{"formula": "trigonal Mo₃InLiO₈", "sg": "P3m1", "case": "Mo-site Nb", "xc": "r2SCAN with HSE06 band edges", "ZPL energy for hole capture by the -1 charge state [eV]": 1.58, "lattice reorganization energy λ (h⁺ capture, initial q = -1) [eV]": 0.52, "avg. phonon energy (h⁺ capture at q = -1) [meV]": 64, "lower limit on the Huang–Rhys factor for hole capture by a center of charge -1": 8.0, "classical energy barrier for hole capture by multiphonon emission at charge -1 [eV]": 0.55, "emission peak energy for radiative hole capture in charge state -1 [eV]": 1.06}
{"formula": "monoclinic GeP", "sg": "C2/m", "xc": "r2SCAN+rVV10 with HSE06 band edges", "p-type limit of E_F − E_V [eV]": -0.33, "depth of the n-type pinning level below E_C [eV]": 0.21}